Simulation summary

Pb2 S1 Se1 (P4/mmm, No. 123) by revTPSS (remark: doubtful: it includes the strain energy of another functional's geometry) -> energy relative to the Amm2 structure -20.75 meV/atom